DFT results

Within r²SCAN, the (11-20) surface of Co2AlSi2 (space group P3m1) (no spin) is found to have a work function of 4.96 eV.
Within r²SCAN, a (11-20)-oriented surface of rhombohedral Al4 Co2 Mn1 (space group R-3m, rhombohedral) is found to have a work function of 4.67 eV.